Calculated properties

H-terminated Si(110), reaction SiHCl3(g) + H* → SiHCl2* + HCl(g) (exchange with a surface group; the two bonds swap partners) at a surface Si atom, surface cell area 1.25 nm²; RPBE//r²SCAN+rVV10 (remark: not checked against measurements); adsorption energy prior to reaction, negative for binding: 0.16 eV; overall reaction energy, from separated reactants to separated products: 1.10 eV; energy of reaction from isolated reactants to adsorbed products, before any product desorbs: 1.14 eV; ΔE_des of the gaseous product: -0.04 eV
amorphous SiO2 with an OH coverage of 4.1 nm⁻², etch step (*O)2SiF2 + HCl(g) → (*O)SiClF2 + *OH (HCl breaking the Si-O back bond; once the site has reacted with 1 HF), initial Si site coordination: 2 F at 1.57/1.57 Å + 2 O at 1.61/1.61 Å, A_cell = 1.45 nm²; r²SCAN+rVV10 (remark: not checked against measurements; one patch of a glass that a learned potential made; one site of one small amorphous model; the surface is metastable, as it has a lower form); pre-reaction adsorption energy, negative for a bound state: -0.52 eV; reaction energy referenced to the separated reactants: -0.03 eV; minimum ΔE_rxn over the sites sampled (separated reactants → product): -0.09 eV